With r²SCAN, we obtain for TaGe2 [P6222] (r2SCAN structure) a mean Fermi velocity of 5.24 ×10⁵ m/s. Calculations on NiLa [Cmcm] (r2SCAN structure, axes a < c < b) with r²SCAN yield a mean Fermi velocity of 4.87 ×10⁵ m/s.